First-principles data

K3LuBi2O8 (P-3m1) by r2SCAN+D3(BJ)-ATM (remark: without LO-TO splitting) → highest optical phonon frequency at Γ 761 cm-1
Zr2Ag3 (P4/nmm), -1% biaxial strain in the (100) plane by HSE06 → computed band gap 0.00 eV